[collision-limit rate theory on r2SCAN-D4//ωB97X-D3(BJ)] formation of Hf(SiCl2I)I3 from HfI4 and SiCl2 via gas-phase insertion (remark: the same calculation in ωB97M-V missed its lab check on rates; no saddle was found, and the real rate may be far lower; may be far slower at low pressure; the bond is only partly broken in the product): log10 of an upper bound on the rate constant in cm³ molecule⁻¹ s⁻¹ (100 °C, high-pressure limit) = -9.6, log10 of an upper bound on the rate constant in cm³ molecule⁻¹ s⁻¹ (200 °C, high-pressure limit) = -9.6, log10 of an upper bound on the rate constant in cm³ molecule⁻¹ s⁻¹ (300 °C, high-pressure limit) = -9.6, log10 of an upper bound on the rate constant in cm³ molecule⁻¹ s⁻¹ (400 °C, high-pressure limit) = -9.8
[HSE06-D3(BJ)//r2SCAN+rVV10] a-WO3 with 4.1 OH/nm² (W native oxide model), reaction Ru(PhEt)(Et-chd) → C16H21Ru* + H* (by C-H scission; Ru(PhEt)(Et-chd) = (1-ethyl-1,4-cyclohexadiene)(ethylbenzene)ruthenium), 1.46 nm² supercell (remark: not checked against measurements; its electronic state is in doubt; one patch of a glass that a learned potential made; the path runs on past a lower product): reaction energy (from the separated reactants to the adsorbed products) = 0.01 eV
[r2SCAN+rVV10] clean copper (111) surface, reaction [C4H9S]* + HfI4 → I* + [C4H9S]HfI3 at a full inhibitor layer of butanethiol (bound by BuSH → C4H9S* + ½ H2; 6.1 per nm²), 1.48 nm² supercell (remark: not checked against measurements; a surface atom is drawn up, over an unknown barrier): reaction energy (from the separated reactants to the adsorbed products) = 1.45 eV, reaction energy (from the separated reactants to the separated products) = 2.14 eV
[DFT (r2SCAN)] 2H-WSe2 (P63/mmc), O on Se's site next to interstitial H, 2H polytype, at the measured lattice, charge +1 (remark: such values missed their lab check, which had only other elements): initial-state W 4f binding-energy shift from the perfect crystal (mean over 3 atoms 2.5 Å from the defect's centre) = 0.71 eV, initial-state Se 3d binding-energy shift from the perfect crystal (mean over 6 atoms 3.2 Å from the defect's centre) = 0.36 eV, initial-state Se 3d binding-energy shift from the perfect crystal (one atom 3.3 Å from the defect's centre) = 0.43 eV, initial-state Se 3d binding-energy shift from the perfect crystal (mean over 3 atoms 3.7 Å from the defect's centre) = 0.21 eV, initial-state W 4f binding-energy shift from the perfect crystal (one atom 4.1 Å from the defect's centre) = 0.35 eV, initial-state Se 3d binding-energy shift from the perfect crystal (mean over 4 atoms 4.6 Å from the defect's centre) = 0.42 eV
[r2SCAN+rVV10] SiMe3Cl adsorbed on bare anatase TiO2(101), coverage 0.86 per nm², intact (remark: at best metastable, as a reacted form is lower in r2SCAN+rVV10): net Bader charge on the adsorbate = 0.05 e, vacuum level shift on adsorption = -0.80 eV
[rev-vdW-DF2] parallel two-layer stack with ZrSe2 (AbC) below and SnSe2 (BcA) above, registry given bottom first, anions in caps, strained to a shared lattice constant a (remark: not checked against measurements): electrostatic potential step (vacuum above minus below) = -99.9 mV, interlayer shear mode of rigid layers = 11.5 cm-1, interlayer breathing mode of rigid layers = 29.1 cm-1
[RPBE//r2SCAN+rVV10] Si(111) surface with each topmost Si atom bonded to one H atom, etch step (*Si)GeH2(OH) → *SiH + GeH(OH)(g) (GeH(OH) leaving), 1.15 nm² surface cell (remark: r2SCAN+rVV10 missed its lab check on barriers): activation barrier = 1.39 eV, reverse barrier (from the adsorbed products) = 0.42 eV, overall barrier (largest rise from any state to a later one, desorption included) = 1.39 eV
[hybrid DFT (HSE06)] vacant O site near the boundary between non-crystalline Al2O3 and non-crystalline InGa3Zn2O8, distance to interface 1 = 3.2 Å, in a-Al2O3, Al coordination number 4, E_F − E_VBM(a-InGa3Zn2O8) = 0, μ from the O2 molecule (remark: one site in one model; not checked against measurements): formation energy (charge +1) = 2.76 eV, formation energy (charge 0) = 6.66 eV